DFT results

[r2SCAN meta-GGA] KSnAs (P63mc), Bi substituting for Sn, 1 in 8: calculated HOMO-LUMO energy gap ΔEHL = 0.000 eV
[SCAN] ordered GeS0.5Se0.5, 2D form, biaxially strained in-plane by -1.2%: ionization potential = 4.7 eV
[MACE-MPA-0 (machine-learned potential)] Li4H8O4Br3Cl (Pm): mean atomic volume = 13 Å³/atom
[r2SCAN meta-GGA] Y2ScInN4 (#119), substitutional titanium impurity at the indium site, on 1 of 4 sublattice sites: calculated largest energy gap near the Fermi level = 1.148 eV, calculated HOMO-LUMO energy gap ΔEHL = 0.000 eV